DFT results

r²SCAN gives vanadium on the tantalum site in O7 Sr3 Ta2 (I4/mmm) (substitution level 1/4) a lattice parameter a of 4.007 Å, a unit-cell edge length c of 20.61 Å, an average nearest-neighbor distance at the 6-coordinate dopant site of 2.053 Å and a volume change per atom of -1.083 %.